First-principles data

compound, system, method, remark, ground-state Bader charge of Cu [e], "Bader atomic charge q(Cu) in the core-hole final state, hole charge counted [e]", max–min spread in initial-state Cu 2p3/2 chemical shifts among like atoms [eV]
bare Cu(111) slab, "surface Cu atom (bonded to 9 Cu, and to C and Co of the adsorbate; 0.1 Å above the adsorbate-free surface's top heavy atom; one of 5 alike) beside intact adsorbed dicobalt hexacarbonyl tert-butylacetylene, adsorbate coverage of 0.67 per nm²", r2SCAN on r2SCAN+rVV10 geometries, "partly dissociated, with a bond stretched by over 18%", 0.07, 0.57, 0.52